Computed values

- AlFeLa2O6 [R-3], uniaxially strained by -1.2% along [1-100]: GGA-PBEsol (remark: doubtful: the run may have ended in a false, metastable or unconverged electronic or spin state) net moment 0.10 μB per atom